DFT results

With LAK on r2SCAN geometries, we obtain for an O atom (bonded to 4 In; 2.72 Å from the defect) at interstitial H (charge +1; as a hydroxyl; nearest metals In at 2.5 Å, In at 2.5 Å, Ga at 2.5 Å, Ga at 2.5 Å and In at 2.9 Å) in amorphous indium gallium zinc oxide with an atomic ratio of In:Ga:Zn = 2:1:1 (remark: such values missed their lab check; a learned potential made the glass) a C_Q (e²qQ/h) of ¹⁷O of 1.35 MHz.
Calculations on a complex of a N interstitial defect and a Ti vacancy in tetragonal Al$_3$Ti (titanium trialuminide) [I4/mmm] (TiAl3 prototype, Pearson symbol tI8) with LAK + defect scattering theory (remark: not checked against measurements) yield an average residual resistivity per at.% over crystal directions, dilute limit of 33.7 μΩ cm per at.%.
With rev-vdW-DF2, we obtain for Co on Zr's site in free-standing monolayer 1T-ZrS2 (remark: a lower bound, as the guest's own compounds aren't counted; not checked against measurements) a neutral-state formation energy at Zr-rich chemical potentials, with hexagonal close-packed cobalt as the Co source of 5.42 eV and a neutral-state formation energy at S-rich chemical potentials, with hexagonal close-packed cobalt as the Co source of 0.72 eV.
With r2SCAN + transition-state theory, we obtain for hydrogen interstitial defect in a-In-Ga-O, In/Ga = 2/1 (number of atoms: 180, sample index: 6) (remark: a learned potential made the glass; the activation energy is too high, to judge by measurements) a log10 of the defect diffusion coefficient in cm²/s for charge state +1 at 100 °C of -19.1, a log10 of the defect diffusion coefficient in cm²/s for charge state +1 at 200 °C of -15.2, a log10 of the defect diffusion coefficient in cm²/s for charge state +1 at 300 °C of -12.7 and a log10 of the defect diffusion coefficient in cm²/s for charge state +1 at 400 °C of -11.0.
With HISS, we obtain for a Pt dopant on an Al site in α-alumina [R$\bar{3}$c] (spin-polarized, total moment 1 μB at charge state -2 and 0 μB at charge state -3) (remark: one charge is never the lowest (negative U); such values missed their lab check) a Franck–Condon shift d$_{FC}$ in charge state -2, from the geometry of charge state -3 of 1.69 eV, a Huang–Rhys S of the final charge state -2 after a vertical transition at the geometry of charge state -3 of 69, an accepting-mode phonon energy ħΩ for charge state -2, along the -2/-3 configuration coordinate of 20 meV, a Franck–Condon shift d$_{FC}$ in charge state -3, from the geometry of charge state -2 of 1.74 eV, a Huang–Rhys S of the final charge state -3 after a vertical transition at the geometry of charge state -2 of 58 and an accepting-mode phonon energy ħΩ for charge state -3, along the -2/-3 configuration coordinate of 24 meV.
With HSE06 on r2SCAN geometries, we obtain for Cl_C at the C core of the basal-plane 30° Shockley partial dislocation in hexagonal SiC (silicon carbide) [P6$_3$mc] (4H polytype, Burgers vector 1/3⟨1-100⟩, line along ⟨11-20⟩, glide plane (0001), core structure: glide set, with its core atoms paired along the line, one defect per 12.3 Å of line) (remark: not checked against measurements) a most stable charge state at the dislocation core with the Fermi level at mid-gap of 1 e, a most stable charge state in the bulk with the Fermi level at mid-gap of 3 e, a (+2/+1) transition level above the bulk valence band maximum for the defect at the dislocation core of 0.96 eV, a charge transition level ε(+3/+2) in the bulk, relative to the VBM of 1.85 eV, a charge transition level ε(+2/+1) in the bulk, relative to the VBM of 2.23 eV and a charge transition level ε(+1/0) in the bulk, relative to the VBM of 2.52 eV.
Calculations on H in an interstitial position in amorphous In-Ga-Sn-Zn oxide (In:Ga:Sn:Zn = 2:1:1:2) (number of atoms: 145, sample index: 1) with DFT (r2SCAN) (remark: a learned potential made the glass; the activation energy is too high, to judge by measurements on In-Ga-Zn oxides) yield a long-range migration barrier from the lowest-energy site, charge state +1 of 1.39 eV.
Calculations on an O atom (bonded to 1 In, 1 Ga and 1 Zn; 2.69 Å from the defect) at interstitial H (charge +1; as a hydroxyl; nearest metals Zn at 2.5 Å, Zn at 2.5 Å, In at 2.7 Å, In at 2.7 Å and In at 2.7 Å) in amorphous indium gallium zinc oxide with an atomic ratio of In:Ga:Zn = 1:1:2 with HSE06 on r2SCAN geometries (remark: such values missed their lab check; a learned potential made the glass; includes a lasting rearrangement of the glass) yield a C_Q (e²qQ/h) of ¹⁷O of 4.47 MHz.